Calculated properties

1. orthorhombic Ba3Al2GeSi (Imm2, no. 44): DFT (r2SCAN) mean atomic volume 31.8 Å^3/atom
2. orthorhombic Pd5Bi (Cmme, no. 67), +0.75% uniaxial strain parallel to [100]: hybrid DFT (HSE06) mean atomic volume 16.3 Å^3/atom
3. hexagonal La3O8 (P-62m, no. 189): DFT (PBEsol) mean atomic volume 17.6 Å^3/atom
4. In3GaP3Sb (Cm), -1.5% uniaxial strain along [010]: DFT (r2SCAN) mean atomic volume 26.2 Å^3/atom